formula, space group, system, theory, remark, result
calcium manganese antimonide CaMnSb2, "P4/nmm, #129", -, HSE06, not the ground state, calculated energy gap 0.0 eV
Mg2ZnBN3, "P6_3/mmc, #194", "neutral V_{N} defect (5-fold site), 42-atom supercell, referenced to the pure elements", PBEsol, -, defect formation energy 3.1 eV
CaMgLa2 intermetallic, "P4mm, #99", "(110)-oriented surface, d_slab = 7.8 Å", PBEsol, -, surface energy γ 0.7 J m-2
EuSeO3Cl, "Pnma, #62", -, r2SCAN, -, formation enthalpy -1.9 eV atom⁻¹
Ba3SrTa2O9, P-3m1, "Rb substituting for Ba (12-fold site), 11.1% Rb", rev-vdW-DF2, -, net spin magnetisation per cell 0.999 μB; maximum spin magnetic moment on a single atom 0.092 μB
Cd3Zn3S4Te2, Cm, "neutral Zn vacancy (site 1 of 3), 36-atom cell", HSE06, -, mean radial shift ⟨Δr⟩ of the defect's first neighbours (negative if inward) -0.119 Å; maximum host-atom displacement 0.604 Å
hafnium zirconium niobium nitride HfZr3NbN5, "R3m, #160", "neutral O_{i} defect, 30-atom supercell, referenced to the pure elements", MACE-MPA-0 (machine-learned potential), -, defect formation energy -0.7 eV
Pb3STeSe, "C2/m, #12", -, r2SCAN, -, bulk modulus K 49 GPa
Sc3In3Al2N8, P3m1, "Zn substituting for Al (site 2 of 2), 1 in 4", r2SCAN+rVV10, -, substitutional energy 4.6 eV
CuZn2P2O8, P-1, "(001) surface, 12.3 Å film", r2SCAN, -, electron affinity (EA) 6.0 eV
trirutile ZnTa2O6, -, "Na_{Ta} defect, 1 of 8 replaced", BEEF-vdW, "doubtful: the moment doesn't fit the electron count, so bands are partly filled on this k-mesh", net spin magnetisation per cell 1.703 μB; maximum spin magnetic moment on a single atom 0.429 μB
hafnium platinum selenide Hf6PtSe2, "P31m, #157", "P_{Se} defect, 1 of 12 replaced", HSE06, -, electronic density of states near the Fermi level (within about 0.4 eV) 0.417 states/eV per atom
indium gallium aluminum nitride In2GaAl3N6, "Pm, #6", -, r2SCAN, -, calculated largest spacing between adjacent energy levels near the Fermi level 1.791 eV; calculated electronic gap between occupied and empty levels 1.791 eV
NbRh2Al intermetallic, -, "(110)-oriented slab, thickness ~8 Å, Sn replacing the outermost Al atoms", r2SCAN, -, work function Φ 4.4 eV
ScTiAl6 intermetallic, "P4/mmm, #123", "Si_{Al} defect (next to 8 Al, 2 Sc and 2 Ti), 1 of 24 replaced", PBEsol, -, electronic density of states near the Fermi level (within about 0.4 eV) 0.451 states/eV per atom
In2AlBSb4, "Pmm2, #25", "Be_{B} defect, 1 of 4 replaced", PBEsol, doubtful, substitutional energy -1.5 eV